Calculated properties

When YCuTe2 [P3m1] is calculated with r²SCAN, the ΔE_f is -1.1 eV/atom.
We ran r²SCAN on CsAuCl3 [Pm-3m] and found that its B_0 is 43 GPa.
We ran r²SCAN on Ca12In48Pd6Zn [Cmmm] (spin-restricted) and found that its calculated density is 6.84 g/cm^3, its crystal binding energy relative to isolated atoms is 2.91 eV/atom and its electronic density of states at the Fermi level N(E_F) is 0.347 per eV per atom.
When a (114)-oriented Mo4Nb2W3 surface [I4/mmm] is calculated with r²SCAN, the vacuum work function is 4.0 eV.
When a (221)-oriented CaGa2Pt4 surface [P42/mnm] is calculated with GGA-PBEsol, the surface energy is 1.5 J m⁻².
When a (011)-oriented orthorhombic distrontium silicide surface is calculated with r²SCAN, the surface energy is 0.6 J m⁻².
We ran r²SCAN on a (001)-oriented NbO5Ti2 surface [C2/m] and found that its surface energy is 1.0 J m⁻².
We ran the study of a defect (r2SCAN, against HSE06's band edges) on the Pt interstitial (Pt_{i}) in chalcopyrite copper indium selenide and found that its defect formation energy (DFE) with E_F at the center of the band gap, under defect-favoring growth conditions is 1.79 eV and its interstitial formation energy at mid-gap (elemental reference) is 1.51 eV.
We ran r²SCAN on ErPPd [Pnma] and found that its cell volume per atom is 17 A^3/atom.
When Fe2O7Sr3 [I4/mmm] is calculated with r2SCAN+U (remark: the magnetic order is undecided), the total magnetic moment per atom is 0.7 Bohr magnetons per atom.
We ran the study of doping limits (r2SCAN+rVV10, against HSE06's band edges) on SiAs2Se4 [Cm] and found that its n-type dopability limit below the conduction-band minimum (CBM) is 1.515 eV and its Fermi-level limit for hole doping, measured upward from the top of the valence band is 1.03 eV.
We ran the study of doping limits (r2SCAN, against HSE06's band edges) on orthorhombic As2BaZn2 and found that its n-type dopability limit below the conduction-band minimum (CBM) is 0.00 eV, its Fermi-level limit for hole doping, measured upward from the top of the valence band is -0.90 eV and its lower of the n-type and p-type doping limits is -0.90 eV.
We ran r2SCAN+rVV10 on the (100) surface of CdSnSb2 [I-42d] and found that its surface energy is 0.6 J m⁻².
When Hf2NbTe2 [I4/mmm] is calculated with r2SCAN+rVV10, the elongation ratio of the Wulff shape is 1, the equilibrium crystal shape (ECS) flatness is 4.79, the Wulff area ratio A_{hkl}/A_total for the dominant form is 68 %, the weighted surface energy γ̄ (Wulff shape) is 0.534 J m⁻², the ΔE_f (5 nm particle) is -0.540 eV/atom and the equilibrium crystal shape (ECS) sphericity Ψ is 0.64.
When a (112)-oriented surface of tetravanadium heptoxide (V4O7) [P-1] is calculated with r²SCAN, the surface energy is 1.0 J m⁻².
We ran r2SCAN+U+rVV10 on Cl4CuLiMn [Imma] and found that its maximum local magnetic moment is 4.46 μ_B, its magnetisation μ_0M is 0.00 T and its energy gain of the FM state over the most stable alternative spin configuration is -2 meV per magnetic atom.
When calcium scandium oxide (CaSc2O4) [Pnma] is calculated with G0W0 with the Bethe-Salpeter equation (from r2SCAN), the theoretical optical band gap (G0W0-BSE) is 5.59 eV, the lowest zero-momentum exciton energy E_X (G0W0/BSE) is 5.59 eV and the theoretical exciton binding energy E_b accounted for in the optical band gap is 0.49 eV.
We ran r2SCAN+U on Cd2CoO6Te [P21/c] and found that its maximum local magnetic moment is 2.62 μ_B, its magnetisation μ_0M is 0.00 T and its energy gain of the FM state over the most stable alternative spin configuration is -4 meV per magnetic atom.
We ran HSEsol on Ag3PO4 [P-43n] and found that its theoretical band gap is 1.7 eV.
When Al20Gd11InO48 [F222] is calculated with r²SCAN, the calculated density is 5.93 g/cm^3, the energy above the convex hull of competing phases is 5 meV/atom and the crystal binding energy relative to isolated atoms is 6.64 eV/atom.
When Pd16Si15Zn [Cm] is calculated with r²SCAN, the shear modulus μ is 64 GPa and the E-modulus is 169 GPa.
When Ge2O7SrZr [P21/c] is calculated with r²SCAN, the total magnetic moment per atom is 0.0 Bohr magnetons per atom.
We ran r²SCAN on a neutral missing C atom (V_{C}) in C3Nb4Si MAX phase (C-rich conditions) and found that its E_f is 0.1 eV.
When a (110)-oriented rock-salt stannous selenide surface is calculated with r2SCAN+rVV10, the surface energy is 0.4 J m⁻².